First-principles data

| Formula | Space group | System | Method | one-dimensional root mean square displacement of indium atoms at 298 K (PBEsol) [Å] |
|---|---|---|---|---|
| InGe7 | P-43m | element: In | PBEsol, harmonic | 0.131 |